{"compound": "NbTa2N3", "space_group": "Ima2, no. 46", "method": "PBEsol", "volume [Å³ per atom]": 11.2}
{"compound": "ZnBeSTe", "space_group": "R3m, no. 160", "system": "-0.8% uniaxial strain parallel to [0001]", "method": "r2SCAN", "volume [Å³ per atom]": 21.3}
{"compound": "Zn2Hg2MgS5", "space_group": "Imm2, no. 44", "method": "PBEsol", "volume [Å³ per atom]": 22.2}
{"compound": "SnGe2STe2", "space_group": "P3m1, no. 156", "system": "at p = 4 GPa", "method": "PET-OMAD-S (machine-learned potential)", "volume [Å³ per atom]": 23.5}
{"compound": "Sn5C4Ge", "space_group": "I-4", "method": "PBEsol", "volume [Å³ per atom]": 17.9}
{"compound": "In2SnGeTe6", "space_group": "P31m", "method": "rVV10", "volume [Å³ per atom]": 34.2}
{"compound": "LaY3Sb2Se2", "space_group": "Pm", "system": "-1.5% biaxial strain in the (100) plane", "method": "r2SCAN+SOC", "volume [Å³ per atom]": 27.7}
{"compound": "HgMgSe2", "space_group": "P-4m2, no. 115", "system": "(001)-plane biaxial strain: +3.6%", "method": "r2SCAN+SOC", "volume [Å³ per atom]": 28.1}
{"compound": "Al6AsP3Sb2", "space_group": "P1, no. 1", "method": "PBEsol", "volume [Å³ per atom]": 23.4}
{"compound": "Fe2LaC2", "space_group": "I4/mmm, no. 139", "method": "MACE-MPA-0 (machine-learned potential)", "volume [Å³ per atom]": 12.4}
{"compound": "In5Al2P4As3", "space_group": "R3m", "system": "+0.8% biaxial strain in the (0001) plane", "method": "r2SCAN+D4", "volume [Å³ per atom]": 25.3}
{"compound": "Sc2HgSeTe3", "space_group": "P1, no. 1", "method": "r2SCAN", "volume [Å³ per atom]": 35.5}